Computed values

Within transition-state theory on optB88-vdW//r2SCAN+rVV10, tetrakis(dimethylamido)zirconium adsorbed on a full inhibitor layer of acetylacetone (enol) (bound by Hacac + OH* → C5H7O2* + H2O; 3.0 per nm²) on hydroxylated monoclinic ZrO₂(1̄11) with 4.5 bridging OH nm⁻² (surface cell area 1.33 nm², p = 10 Pa) (remark: not checked against measurements; with estimated vibrations) is found to have a log10 of the equilibrium fractional coverage by the intact molecule, ignoring reactions (250 °C) of -7.7.
Within r2SCAN+rVV10, the reaction MoOCl4 → MoOCl4(Cl)* (in which the surface's Si-Cl bond parts, with what it took from the surface in brackets) on α-cristobalite SiO2(101) with 4.9 Cl per nm² (1.63 nm² cell) is found to have a length of the new O-Si bond in the product of 1.64 Å.
Within transition-state theory on optB88-vdW//r2SCAN+rVV10, HfCl4 adsorbed on a full inhibitor layer of pinacolborane (bound by HBpin + H* → BC6H12O2* + H2; 3.3 per nm²) on a-HfO₂ slab with 6.7 surface OH per nm² (1.19 nm² supercell) (remark: not checked against measurements; one patch of a glass that a learned potential made; with estimated vibrations) is found to have a log10 of the rate constant of molecular desorption in s⁻¹ (150 °C) of 10.8, a log10 of the rate constant of molecular desorption in s⁻¹ (250 °C) of 11.9 and a log10 of the rate constant of molecular desorption in s⁻¹ (350 °C) of 12.6.
The reaction [C4H9S]* + HfCl4 → Cl* + [C4H9S]HfCl3 at a full inhibitor layer of butanethiol (bound by BuSH + OH* → C4H9S* + H2O; 5.5 per nm²), less one molecule per cell, on wurtzite ZnO(0001) surface hydroxylated with 5.6 OH/nm² at bridging sites (surface cell area 1.44 nm², p = 10 Pa) was studied in transition-state theory on r2SCAN+rVV10 (remark: not checked against measurements; no saddle was found; other bonds change too; the adsorbed product is only the whole precursor, with a bridging ligand; the polar slab has an unscreened field; the products lie above the transition state; with estimated vibrations), where its log10 of the net rate per site in s⁻¹, ignoring competing reactions (150 °C) equals -8.9, its log10 of the net rate per site in s⁻¹, ignoring competing reactions (250 °C) equals -6.1 and its log10 of the net rate per site in s⁻¹, ignoring competing reactions (350 °C) equals -4.1.
The reaction MoCl5 → MoCl4* + Cl* at a full inhibitor layer of benzoic acid (bound by PhCOOH → C7H5O2* + ½ H2; 5.6 per nm²) on clean (100) surface of TiN (1.78 nm² supercell) was studied in r2SCAN+rVV10 (remark: not checked against measurements; a surface atom is drawn up, over an unknown barrier; from a constrained structure, not a true saddle), where its transition-state energy (relative to the separated reactants) equals 3.70 eV and its shift of the transition-state energy by the inhibitor (inhibited less uninhibited surface, each at its best site) equals 9.33 eV.
The reaction Ru(tmm)(CO)3 → C7H5O3Ru* + H* (by C-H scission; Ru(tmm)(CO)3 = tricarbonyl(trimethylenemethane)ruthenium) at a full inhibitor layer of diethyl sulfide (bound by Et2S → C2H5S* + C2H5*; 2.5 per nm²) on clean (0001) surface of ruthenium (surface cell area 1.57 nm², p = 10 Pa) was studied in transition-state theory on r2SCAN+rVV10 (remark: not checked against measurements; from a constrained structure, not a true saddle; the inhibitors move aside, over an unknown barrier; the top may be a constrained point on the way into the layer; with estimated vibrations), where its log10 of the net rate per site in s⁻¹, ignoring competing reactions (150 °C) equals -5.5, its log10 of the net rate per site in s⁻¹, ignoring competing reactions (250 °C) equals -4.6 and its log10 of the net rate per site in s⁻¹, ignoring competing reactions (350 °C) equals -4.0.
Within transition-state theory on r2SCAN+rVV10, the reaction HfCp(NMe2)3 → Hf(NMe2)3* + C5H5* (HfCp(NMe2)3 = (cyclopentadienyl)tris(dimethylamido)hafnium) on clean (100) surface of copper (surface cell area 1.01 nm², p = 10 Pa) (remark: this method missed its lab check on sticking probabilities; a higher saddle may lie on the way; crowded by its periodic images; the adsorbed molecule has a nearly broken bond; with estimated vibrations) is found to have a Arrhenius activation energy of the reaction from the adsorbed state (250 °C) of 0.94 eV, a log10 of the prefactor of the reaction from the adsorbed state in s⁻¹ (250 °C) of 10.8, a log10 of the rate constant of the reaction from the adsorbed state in s⁻¹ (250 °C) of 1.8 and a log10 of the forward rate per site in s⁻¹, ignoring the reverse reaction (250 °C) of 1.8.
Within transition-state theory on optB88-vdW//r2SCAN+rVV10, ZrCl4 adsorbed on a full inhibitor layer of aniline (bound by aniline → C6H6N* + ½ H2; 2.7 per nm²), less one molecule per cell, on clean (110) surface of tungsten (1.48 nm² supercell) (remark: not checked against measurements; with estimated vibrations) is found to have a Arrhenius activation energy of molecular desorption (250 °C) of 2.62 eV, a log10 of the rate constant of molecular desorption in s⁻¹ (150 °C) of -13.6, a log10 of the rate constant of molecular desorption in s⁻¹ (250 °C) of -7.6 and a log10 of the rate constant of molecular desorption in s⁻¹ (350 °C) of -3.5.
The reaction Si-H* + Ru(dmbd)(CO)3 → Si-Ru(CO)3(dmbd·H)* (Ru(dmbd)(CO)3 = tricarbonyl(2,3-dimethylbutadiene)ruthenium) on OH/H-terminated Si(100)-(2×1) (one of each per dimer, all OH on the same side of the dimer row) (surface cell area 1.18 nm², p = 10 Pa) was studied in transition-state theory on HSE06-D3(BJ)//r2SCAN+rVV10 (remark: r2SCAN+rVV10 missed its lab check on sticking probabilities; the saddle may be that of another motion; with estimated vibrations), where its log10 of the rate constant of the reaction from the adsorbed state in s⁻¹ (250 °C) equals -1.0.
The reaction O-H* + Ru(EtCp)2 → O-Ru(EtCp)* + EtCpH (Ru(EtCp)2 = bis(ethylcyclopentadienyl)ruthenium) at a full inhibitor layer of acetic acid (bound by AcOH + OH* → C2H3O2* + H2O; 3.8 per nm²), less one molecule per cell, on Ru(0001) surface covered by disordered RuO₂ with 3.8 OH/nm² (Ru native-oxide model) (surface cell area 1.57 nm², p = 10 Pa) was studied in transition-state theory on optB88-vdW//r2SCAN+rVV10 (remark: not checked against measurements; its electronic state is in doubt; one patch of a glass that a learned potential made; the reference layer relaxed to a lower form; with estimated vibrations), where its Arrhenius activation energy of the reaction from the adsorbed state (250 °C) equals 1.83 eV, its log10 of the rate constant of the reaction from the adsorbed state in s⁻¹ (250 °C) equals -5.1, its log10 of the reverse rate constant in s⁻¹ (250 °C) equals 4.6, its Arrhenius activation energy of desorption of the gaseous product (250 °C) equals 1.04 eV, its log10 of the rate constant of desorption of the gaseous product in s⁻¹ (250 °C) equals 8.9 and its log10 of the reaction probability per collision (250 °C) equals -13.5.
Within ωB97M-V//r2SCAN+rVV10, the reaction C2H5S2* + H* → ethanedithiol at a full inhibitor layer of 1,2-ethanedithiol (bound by ethanedithiol + NH2* → C2H5S2* + NH3; 3.4 per nm²) on a-Si₃N₄ with 4.3 NH₂/nm² and 4.3 NH/nm² (1.16 nm² supercell) (remark: r2SCAN+rVV10 missed its lab check on layers' densities and losses; its edge-sharing tetrahedra may be unusually reactive; one patch of a glass that a learned potential made; the adsorbed product is no minimum; the reference surface relaxed to a lower form; the slab has a lower form) is found to have a reaction energy (to the adsorbed products) of 2.89 eV and a desorption energy of the gaseous product of 0.67 eV.
Within optB88-vdW//r2SCAN+rVV10, (cyclopentadienyl)indium adsorbed on a full inhibitor layer of butanethiol (bound by BuSH → C4H9S* + ½ H2; 5.9 per nm²) on clean (110) surface of molybdenum (1.54 nm² supercell) (remark: not checked against measurements) is found to have a molecular adsorption energy (negative if bound) of -0.37 eV.
The reaction O-H* + MoO2Cl2 → O-MoO2Cl* + HCl at a full inhibitor layer of butylphosphonic acid (bound by BuPO3H2 + OH* → PC4H10O3* + H2O; 1.4 per nm²) on amorphous WO3 with 4.1 OH per nm² (a model of tungsten's native oxide) (1.46 nm² cell, gas at 10 Pa) was studied in transition-state theory on r2SCAN+rVV10 (remark: not checked against measurements; an unconfirmed saddle; one patch of a glass that a learned potential made; with estimated vibrations), where its log10 of the net rate per site in s⁻¹, ignoring competing reactions (250 °C) equals 1.7, its log10 of the net rate per site in s⁻¹, ignoring competing reactions (400 °C) equals 1.1 and its log10 of the net rate per site in s⁻¹, ignoring competing reactions (550 °C) equals 0.8.
H2 adsorbed on amorphous Ta2O5 with 4.7 OH per nm², carrying the product of O-H* + Ru(acac)2(CO)2 → O-Ru(acac)(CO)2* + Hacac (1.27 nm² cell, gas at 10 Pa) was studied in transition-state theory on HSE06-D3(BJ)//r2SCAN+rVV10 (remark: not checked against measurements; one patch of a glass that a learned potential made; the precursor's own reaction is doubtful; the reference surface relaxed to a lower form; the slab has a lower form), where its log10 of the equilibrium fractional coverage by the intact molecule, ignoring reactions (250 °C) equals -7.0.
The reaction O-H* + RuCp2 → O-Ru(C5H5)* + CpH (RuCp2 = bis(cyclopentadienyl)ruthenium) on amorphous MoO₃ with 4.1 × 10¹⁴ OH/cm² (model of Mo native oxide) (surface cell area 1.46 nm², p = 10 Pa) was studied in transition-state theory on optB88-vdW//r2SCAN+rVV10 (remark: r2SCAN+rVV10 missed its lab check on sticking probabilities; a structure isn't fully relaxed; an electron probably moves on adsorption; an upper limit; from a constrained structure, not a true saddle; its electronic state is in doubt; one patch of a glass that a learned potential made; the adsorbed molecule is an ion; with estimated vibrations), where its log10 of the rate constant of the reaction from the adsorbed state in s⁻¹ (250 °C) equals -6.9.
The reaction Mo(C6H6)2 → Mo(C6H6)* + C6H6 on a-TiO₂ slab with 4.1 surface OH per nm² (surface cell area 1.46 nm², p = 10 Pa) was studied in transition-state theory on r2SCAN+rVV10 (remark: this method missed its lab check on sticking probabilities; a lower path may exist; a spin crossing wasn't calculated; an electron probably moves on adsorption; one patch of a glass that a learned potential made; the adsorbed molecule is an ion; the saddle covers only part of the step; the saddle may be that of another motion), where its Arrhenius activation energy of the reaction from the adsorbed state (250 °C) equals 1.05 eV, its log10 of the prefactor of the reaction from the adsorbed state in s⁻¹ (250 °C) equals 13.1 and its log10 of the rate constant of the reaction from the adsorbed state in s⁻¹ (250 °C) equals 2.9.
Within rev-vdW-DF2//r2SCAN+rVV10, the reaction F* + HfCl4 → Cl* + HfFCl3 at a full inhibitor layer of (dimethylamino)trimethylsilane (bound by SiMe3(NMe2) → SiMe3(NMe2)*; 0.9 per nm²) on amorphous Al₂O₃ with a surface F density of 7.2 nm⁻² (1.11 nm² supercell) (remark: not checked against measurements; from a constrained structure, not a true saddle; one patch of a glass that a learned potential made; the slab has a lower form) is found to have a transition-state energy (relative to the separated reactants) of -0.50 eV, an activation barrier (from the adsorbed state) of 0.65 eV and a shift of the transition-state energy by the inhibitor (inhibited less uninhibited surface, each at its best site) of 0.02 eV.
Within transition-state theory on rev-vdW-DF2//r2SCAN+rVV10 (no better than guessing on published processes), the initial uptake of tetrakis(dimethylamido)hafnium with no inhibitor on bare W(110) versus β-Si3N4(0001) with 6.0 Si-H and 6.0 NH per nm² (precursor partial pressure 10 Pa) (remark: this method missed its lab check on sticking probabilities; first steps on ideal surfaces, not a film's selectivity; this approach missed its lab check on selectivity; uptake on W(110) may be too high) is found to have a log10 of the uptake rate on W(110) over that on H-terminated Si3N4 (150 °C) of 17.2, a log10 of the uptake rate on W(110) over that on H-terminated Si3N4 (250 °C) of 16.0 and a log10 of the uptake rate on W(110) over that on H-terminated Si3N4 (350 °C) of 15.2.
Within r2SCAN+rVV10, MoO2Cl2 adsorbed on Si0.5Ge0.5(100)-(2×1), with one H on each dimer atom (1.22 nm² cell) (remark: one random arrangement of the alloy) is found to have a change in the cell's dipole moment on adsorption (positive if its positive end points outward) of -0.07 e Å, a zero-point correction to the adsorption energy of 0.01 eV and a harmonic entropy of adsorption (250 °C, 1 bar) of -164 J/(mol K).
The reaction [C6H6N]* + MoCl5 → Cl* + [C6H6N]MoCl4 at a full inhibitor layer of aniline (bound by aniline + OH* → C6H6N* + H2O; 3.3 per nm²) on (0001)-oriented hexagonal La₂O₃ with a hydroxyl-terminated surface carrying 10.0 OH sites per nm² (surface cell area 1.20 nm², p = 10 Pa) was studied in transition-state theory on optB88-vdW//r2SCAN+rVV10 (remark: not checked against measurements; from a constrained structure, not a true saddle; the constraint may raise the top; the slab has a lower form; the surface has many forms, and lower ones may exist; with estimated vibrations), where its log10 of the reaction probability per collision (400 °C) equals -0.9.
Within transition-state theory on r2SCAN+rVV10, the reaction C4H9S* → C4H9* + S* at a full inhibitor layer of butanethiol (bound by BuSH → C4H9S* + H*; 5.1 per nm²) on clean C54-TiSi₂(001) (1.57 nm² supercell) (remark: this method missed its lab check on layers' densities and losses; the loss may only thin the layer; the product can fall back, so it assumes a further step that takes 1 s; the products may lie far above their lowest places; the slab has a lower form; with estimated vibrations) is found to have a log10 of the net rate per site in s⁻¹, ignoring competing reactions (150 °C) of -5.3, a log10 of the net rate per site in s⁻¹, ignoring competing reactions (250 °C) of -4.2, a log10 of the net rate per site in s⁻¹, ignoring competing reactions (350 °C) of -3.5 and a log10 of the net rate per site in s⁻¹, ignoring competing reactions (450 °C) of -3.0.
The reaction C2H5O* + H2O → EtOH + OH* at a full inhibitor layer of ethanol (bound by EtOH → C2H5O* + ½ H2; 4.2 per nm²) on clean (111) surface of platinum (1.67 nm² supercell) was studied in rev-vdW-DF2//r2SCAN+rVV10 (remark: r2SCAN+rVV10 missed its lab check on layers' densities and losses; other bonds change too), where its activation barrier (from the adsorbed state) equals 1.38 eV, its transition-state energy (relative to the separated reactants) equals 0.76 eV, its reaction energy (from the separated reactants to the adsorbed products) equals -0.09 eV, its reaction energy (from the separated reactants to the separated products) equals 0.65 eV and its desorption energy of the gaseous product equals 0.74 eV.